DFT results

initially bare 4H-SiC(11-20) after adsorption of 0.9 HF per nm², reaction HF(g) → HF(surface, split or whole), lateral cell area of 1.07 nm²
functional: HSE06//r²SCAN+rVV10
remark: r2SCAN+rVV10 missed its lab check on metals
mean reaction energy (from zero up to this coverage): -3.71 eV